## diamond cubic Si (space group Fd$\bar{3}$m, No. 227), nearest-neighbor Al$_{\mathrm{Si}}$–Au$_{\mathrm{Si}}$ pair, lowest-energy configuration for each charge state
HSE results
remark: the spin is unsure
P$_{min}$ (q = 0), lowest principal value of the elastic dipole tensor P$_{ij}$ (P > 0 for expansion): -1.9 eV
intermediate eigenvalue of the elastic dipole tensor in charge state 0 (positive for lattice expansion): 8.3 eV
largest principal value of the elastic dipole tensor in charge state 0 (positive for lattice expansion): 8.3 eV

## F adsorbed on clean Cu(100), coverage 11.8 nm⁻², surface unit cell of 1.01 nm²
r²SCAN+rVV10 results
remark: a rebuilt layer, which a real surface needn't reach; from a provisional projection
mean ICOHP of the intact Cu–Cu back bonds before modification, for surface Cu bonded to 3 F of the added atoms: -0.91 eV
mean ICOHP per intact Cu–Cu back bond in the modified surface, surface Cu carrying 3 added F: -0.72 eV

## Cl/Si$_{0.5}$Ge$_{0.5}$(100)-(2×1) at a coverage of one Cl on each dimer atom, etch step (*Ge)(*Si)GeCl2 + H(g) → (*Si)GeHCl2 + *Ge• (H• breaking the Ge-Ge back bond; once the site has reacted with 1 Cl2), at a site with one Ge that starts bonded to Cl at 2.18, Cl at 2.27, Si at 2.44 and Ge at 2.52 Å, whose 2.52 Å bond breaks, 1.22 nm² cell
HSE06-D3(BJ)//r²SCAN+rVV10 with a ωB97M-V cluster correction results
remark: r2SCAN+rVV10 missed its lab check on barriers; includes the strain of a crowded layer; its electronic state is in doubt; one random arrangement of the alloy; other bonds change too; semilocal DFT tends to lower or remove radicals' barriers; the saddle may be that of another motion
reaction barrier with an intermediate as the reference: 0.31 eV
E$_{TS}$ (relative to separated reactants): 0.16 eV
back-reaction barrier: 2.08 eV
effective activation energy E$_{a}$,eff (greatest rise from any state to any later state): 0.31 eV

## fluorinated m-ZrO$_{2}$($\bar{1}$11), F areal density 18.0 × 10¹⁴ cm⁻², reaction Zr(C2H5)3* + F* + C2H6(g) → Zr(C2H5)4* + HF(g) at a top Zr atom (originally bonded to 6 F; already out on the surface, 6.4 Å from its lattice site), rebuilt surface, 1.33 nm² simulation cell
r²SCAN+rVV10 results
remark: not checked against measurements; includes a rearrangement of the surface; the surface has many rebuilt forms, and lower ones may exist; the surface is metastable, as it has a lower form
reaction energy of the ligand uptake step: 3.23 eV

## SiH$_{3}$-H + H$_{3}$O⁺(aq) (acid hydrolysis, Si–H cleavage), reactants plus 3 explicit H2O, etchant conc. 1 M, direct non-adduct route
PBE0-D3(BJ)/SMD//B3LYP-D4 results
remark: this method missed its lab check; probably too high, as the hydronium must stay beside the bond
Gibbs energy of activation at 25 °C taken as the largest increase from the reactants or any preceding minimum: 124.2 kJ mol⁻¹
log10 of the Eyring rate constant per bond (s⁻¹) at 25 °C and 1 M etchant: -9.0

## WO3 (space group P21/c), interstitial Ru, in the growth that favours it most, with chemical potentials relative to the elements of 0 eV for Ru
r²SCAN with HSE06 band edges results
remark: a lower state may be missing; not checked against measurements
ΔE$_{f}$(q = +4) with the Fermi energy at the VBM: -8.17 eV
ΔE$_{f}$(q = +3) with the Fermi energy at the VBM: -6.00 eV
ΔE$_{f}$(q = +2) with the Fermi energy at the VBM: -3.62 eV

## aqueous-phase reaction of HF plus H$_{3}$PO$_{4}$ with the low-k SiCOH model cluster Si(CH$_{3}$)$_{2}$(OH)–OSiH$_{3}$ that breaks the Si–O bond, extra explicit H2O: 3, etchant: 1 mol/L, preassociated, mechanism: associative, path: alternative to lowest found
ωB97M-V/SMD//B3LYP-D4 results
remark: this method missed its lab check
Gibbs energy of activation at 25 °C taken as the largest increase from the reactants or any preceding minimum: 78.5 kJ mol⁻¹

## H-free a-SiO_xC_y with 9 at.% C (cell composition Si$_{42}$C$_{10}$O$_{64}$), reaction Si-O + H2S → Si-SH + H-O of one molecule with one Si-O bond, single typical site: bond length 1.67 Å, Si under attack with 3 O and 1 C neighbors, departing O with 2 Si neighbors and a bond angle of 131°
transition-state theory on r²SCAN+rVV10 results
remark: not checked against measurements; the glass is a bond-switching model; other bonds change too; may be several orders of magnitude too high; the highest of 2 saddles; rough, as the saddle's unstable mode wasn't resolved; no tunnelling or back reaction
log10 of the first-order rate constant in s⁻¹ at 25 °C for a molecule adjacent to the bond: -39.7
log10(r/s⁻¹) for the per-bond rate r at 25 °C and an equilibrium gas pressure of 1 bar: -39.8

## ordered GeSe$_{0.25}$S$_{0.75}$ (space group P$\bar{1}$, No. 2), point defect Sb$_{\mathrm{Se}}$, atomically ordered alloy, each species in equilibrium with its pure elemental phase
HSE results
remark: not checked against measurements
formation energy ΔE$_{f}$ with the Fermi level at the center of the bandgap: 1.46 eV
thermodynamically stable charge state at E$_{F}$ = E$_{VBM}$ + E$_{g}$/2: -1 e
ΔE$_{f}$(q = +3) with the Fermi energy at the VBM: 1.61 eV
ΔE$_{f}$(q = +1) with the Fermi energy at the VBM: 1.71 eV
ΔE$_{f}$(q = 0) with the Fermi energy at the VBM: 1.81 eV
ΔE$_{f}$(q = -1) with the Fermi energy at the VBM: 2.28 eV

## reaction AlH3(N(CH3)3)* → AlH2(N(CH3)3)* + H* on Al-terminated Al3Ta(110) precovered with 7.2 Br per nm², 1.4 nm² surface supercell
rev-vdW-DF2 results
remark: this method missed its lab check on clean surfaces' barriers; the surface itself rearranges; the layer has a lower arrangement that the search missed; may include a further rebuilding of the surface
transition-state energy relative to the adsorbed reactant: 0.74 eV

## CuCl(110), ligand transfer Cl* + SiI(CH3)3 → I* + SiCl(CH3)3, which hands I to a top Cu atom (originally bonded to 3 Cl), 1.60 nm² cell
ωB97M-V//r²SCAN+rVV10 results
remark: not checked against measurements; the whole slab distorted, so it may not be the real surface
pre-reaction adsorption energy, negative for a bound state: -0.75 eV
reaction energy from the separated reactants to the separated products: -0.58 eV
reaction energy from the separated reactants to the adsorbed products, before desorption: -0.51 eV
energy change on desorption of the gaseous product: -0.07 eV
ΔE (separated reactants → separated products, most stable surface structure found): -0.70 eV

## a-InGaZnO (In:Ga:Zn = 1:3:2), O atom (bonded to 1 Ga and 2 Zn; 3.43 Å from the defect) at interstitial H (charge +1; as a hydroxyl; nearest metals Ga at 2.4 Å, Zn at 2.6 Å, Ga at 2.7 Å, Ga at 2.9 Å and Zn at 3.0 Å)
r²SCAN results
remark: such values missed their lab check; a learned potential made the glass
¹⁷O quadrupolar coupling constant C_Q: 4.65 MHz
asymmetry η$_{Q}$ of the quadrupole coupling tensor: 0.28

## Pt monomer at a close-packed step on Ir(100)
transition-state theory on PBEsol with r²SCAN+rVV10's prefactor results
remark: the same calculation in r2SCAN+rVV10 missed its lab check on barriers
hop frequency per pathway along the bottom of the step at 25 °C: 0.064 s⁻¹
hop frequency per pathway along the bottom of the step at 100 °C: 37 s⁻¹
hop frequency per pathway along the bottom of the step at 250 °C: 52000 s⁻¹
hop frequency per pathway along the bottom of the step at 400 °C: 2.9e+06 s⁻¹

## HfO$_{2}$/SiO$_{2}$ on s-Si$_{0.5}$Ge$_{0.5}$(001) (pseudomorphic to Si), Si atom (bonded to 2 O at 1.64 to 1.66 Å, 1 Si at 2.31 Å and 1 Ge at 2.33 Å; bonded to the added O; 0.8 Å into the Si0.5Ge0.5 from the Si0.5Ge0.5/SiO2 interface at the channel's upper face) at a Si dangling bond (backed by one Ge, one O and one Si) with added OH (charge 0; 0.2 Å into the amorphous SiO2 from the Si0.5Ge0.5/SiO2 interface at the channel's upper face) in a stack
r²SCAN ΔSCF on HSE06 geometries results
remark: atoms' shifts narrowly missed their lab check; one small model of the interface; the alloy is an ordered stand-in; the frozen core made Si's shifts 12% too large in test molecules
Si 2p core-level shift (CLS) referenced to the same atom in the defect-free cell: 0.50 eV

## an O vacancy near the interface of HfO2/SiO2 on Si(001) (model 2), 2.0 Å into the amorphous HfO2 from interface 3, the second interface of SiO2 with HfO2, at a site bonded to 3 Hf
TASK results
remark: one site in one model; a metastable level in HSE06; a nearby site is lower; a lower state of another sort isn't counted; the same calculation in HSE06 missed its lab check
thermodynamic charge-state transition energy (+1/0) from the top of the silicon valence band: 0.56 eV

## C (space group Fd$\bar{3}$m, No. 227), point defect O$_{\mathrm{C}}$, net spin moment: 1 μB for charge -1, 0 μB for charge -2
HSE results
mass-weighted structural difference ΔQ = (Σ m$_{i}$ ΔR_i²)^½ between charge states -1 and -2: 0.47 amu^½ Å
maximum atomic displacement between charge states -1 and -2: 0.10 Å

## bare Al(111), ordered monolayer of the sulfonic acid C6H6O3S (R-SO3H → RSO3* + ½ H2, R = phenyl)
optB88-vdW on rev-vdW-DF2 geometries results
remark: this kind of calculation missed its lab check
grafting density giving the lowest per-molecule energy (of 3.63, 4.15 and 4.84): 4.84 molecules/nm²

## SnF4(001), reaction Sn* + 4 F* + 4 SiI4(g) → Sn vacancy + SnI4(g) + 4 SiFI3(g) at a top Sn atom (originally bonded to 6 F), 1.65 nm² cell
ωB97M-V//r²SCAN+rVV10 results
remark: r2SCAN+rVV10 missed its lab check on which materials etch
overall reaction energy per atom removed: -0.59 eV

## bare GaAs(110), C atom (bonded to 3 H and N; one of 8 alike) of intact adsorbed Ti(NMe2)4, coverage 0.74 per nm²
PBEsol ΔSCF on r²SCAN+rVV10 geometries results
remark: not checked against measurements
C 1s core-level shift referenced to C with 3 H neighbours and one N neighbour in Ti(NMe2)4 vapour, averaged over 8 such atoms: 0.31 eV

## zinc-blende SiC, nearest-neighbor B$_{\mathrm{Si}}$–C$_{\mathrm{Si}}$ pair, 3C polytype, charge 0, spin 1/2, about Cs symmetry, nucleus: Si with 4 C at 1.87 to 1.91 Å, 1.91 Å from the atom with the most spin, mean of 2 alike
PBEsol on HSE06 geometries results
Voronoi spin population of the atom: 0.011 electrons

## 2-atom Nb cluster on bare β-Mo$_{2}$N(001), putative global minimum, unreacted with the surface
r²SCAN+rVV10 results
remark: this method missed its lab check; rests on an intact structure that is metastable against reacting with the surface; the slab's magnetism may be an artefact
E$_{b}$/n relative to isolated adatoms (positive = attractive): 0.34 eV
energy to remove one atom from the cluster as an isolated adatom: 0.67 eV
formation energy per metal atom (reference: bulk metal): 1.33 eV
average energy per atom needed to remove all atoms of the cluster from the surface to vacuum as free atoms: 5.43 eV

## gas-phase protolysis Pt(MeCp)(CH3)3 + CH$_{3}$CH$_{2}$OH → Pt(CH$_{3}$CH$_{2}$O)(CH$_{3}$)$_{3}$ + MeCpH, MeCpH: 1-methylcyclopentadiene
ωB97X-D3(BJ) results
new Pt–O bond length in the first product: 1.96 Å
Mayer's bond order for the new platinum-oxygen bond in the first-listed product: 0.69
first product's Hirshfeld charge on platinum: 0.53 e
r(H–C) for the bond formed in the second product: 1.11 Å
MBO(H–C) for the new bond in the second product: 0.92

## a-InGaZnO (In:Ga:Zn = 5:1:6), O atom (bonded to 4 In at 2.09 to 2.35 Å), melt-quench model no. 6, without defects
r²SCAN results
remark: such values missed their lab check; a learned potential made the glass
¹⁷O quadrupolar coupling constant C_Q: 3.14 MHz
asymmetry η$_{Q}$ of the quadrupole coupling tensor: 0.64

## CO$_{2}$* → CO* + O* on Si-terminated Mo$_{3}$Si(110) with 17.0 O nm⁻² preadsorbed, 1.35 nm² surface supercell
rev-vdW-DF2 results
remark: the layer has a lower arrangement that the search missed; the surface itself rearranges; counts from the reactant's rearranged layer; the top may be too high, as its layer is in a higher form than the reactant's; the search may have missed a lower arrangement of the layer; may include a further rebuilding of the surface
length of the breaking C-O bond in the transition state: 1.78 Å
TS imaginary mode frequency with a frozen slab (absolute value): 279 1/cm
net Bader charge on the adsorbate in the activated complex: -1.11 e
zero-point energy contribution to the forward activation barrier: -0.10 eV

## BN (space group F$\bar{4}$3m, No. 216), nearest-neighbor O$_{\mathrm{N}}$–Si$_{\mathrm{B}}$ pair, charge +1, spin 1/2, about Cs symmetry, nucleus: B with 4 N at 1.53 to 1.57 Å, 2.51 Å from the atom with the most spin, mean of 2 alike
HSE results
remark: this charge is never the stable one; in a test radical the isotropic part was over 25% off the all-electron value
isotropic component of the boron-11 hyperfine interaction: 11.4 MHz
dipolar hyperfine coupling T of ¹¹B (A∥ = a$_{iso}$ + 2T): 0.95 MHz

## Ga-Zn-O in the amorphous phase (Ga:Zn at. ratio 1:5), Zn atom (bonded to 4 O; 3.51 Å from the defect) at an O vacancy holding one H (charge -1; as H on metal; the missing O was bonded to 1 Ga and 3 Zn; nearest metals Ga at 1.7 Å, Zn at 1.8 Å, Zn at 2.3 Å, Zn at 2.6 Å and Zn at 3.1 Å)
HSE06 on r²SCAN geometries results
remark: such values missed their lab check; a learned potential made the glass; it may ionize in a larger cell; metals trap two of the electrons, and in HSE06 such forms are almost never as stable as charge +1
electric quadrupole interaction constant C_Q(⁶⁷Zn): -25.1 MHz

## a-InGaZnO (In:Ga:Zn = 1:3:6), Zn atom (bonded to 3 O; to 4 O without the defect; 3.86 Å from the defect) at an O vacancy holding one H (charge +1; as H on metal; the missing O was bonded to 1 Ga and 3 Zn; nearest metals Zn at 1.7 Å, Zn at 2.1 Å, Ga at 2.7 Å, Zn at 2.7 Å and Ga at 3.5 Å)
HSE06 on r²SCAN geometries results
remark: such values missed their lab check; a learned potential made the glass
electric quadrupole interaction constant C_Q(⁶⁷Zn): 49.4 MHz

## amorphous In-Ga-Zn oxide (In:Ga:Zn = 3:2:1), O atom (bonded to 3 In and 1 Ga; 3.22 Å from the defect) at an O vacancy (charge 0; the missing O was bonded to 1 In, 2 Ga and 1 Zn; nearest metals Ga at 1.8 Å, In at 1.8 Å, Zn at 2.5 Å, Ga at 2.5 Å and Ga at 3.5 Å)
HSE06 on r²SCAN geometries results
remark: such values missed their lab check; a learned potential made the glass
¹⁷O quadrupolar coupling constant C_Q: 2.39 MHz

## bare Ge(100), with buckled dimers (p(2×2)), C atom (bonded to 3 H and C; one of 2 alike) of intact adsorbed iPrOH, coverage 0.78 per nm²
r²SCAN ΔSCF on r²SCAN+rVV10 geometries results
remark: not checked against measurements
C 1s BE shift relative to C bonded to 3 H and C in isolated gas-phase IPA, 2-atom average: -0.82 eV
initial-state part of the C 1s shift (relative to C bonded to 3 H and C in gaseous iPrOH, a mean over 2 such atoms): 0.95 eV
final-state (screening) part of the C 1s shift (relative to C bonded to 3 H and C in gaseous iPrOH, a mean over 2 such atoms): -1.77 eV

## Re2 cluster adsorbed on clean NiAl(110), lowest-energy 2D structure, lying flat
r²SCAN+rVV10 results
d$_{min}$(Re-Re) in the cluster: 2.26 Å
nearest-neighbor distance to a surface Ni atom: 2.35 Å
overall charge state of the cluster from Bader charge analysis: -1.42 e
Hirshfeld net spin population N↑ − N↓ of the cluster: 2.4 μB
energy to detach the cluster from the support with its shape held frozen (positive if bound): 7.00 eV

## a-InGaZnO (In:Ga:Zn = 1:1:4), Zn atom (bonded to 3 O at 1.83 to 1.96 Å), melt-quench model no. 5, without defects
HSE06 on r²SCAN geometries results
remark: such values missed their lab check; a learned potential made the glass
electric quadrupole interaction constant C_Q(⁶⁷Zn): 57.3 MHz

## breaking of the Al-P bond in a cluster model of AlP, Al(OH)$_{2}$(H$_{2}$O)-PH$_{2}$, on reaction with HF in the aqueous phase, 3 extra explicit H2O, [etchant] = 1 M, incoming ligand coordinates to the metal first
r²SCAN-D4/SMD//B3LYP-D4 results
remark: this method missed its lab check; the metal has fewer neighbors than in many solids, so may react far more easily than its film; the metal may hold too few waters; ωB97M-V's barriers on metals are below measured ones
Gibbs energy of activation at 25 °C taken as the largest increase from the reactants or any preceding minimum: 37.5 kJ mol⁻¹
log10 of the Eyring rate constant per bond (s⁻¹) at 25 °C and 1 M etchant: 6.2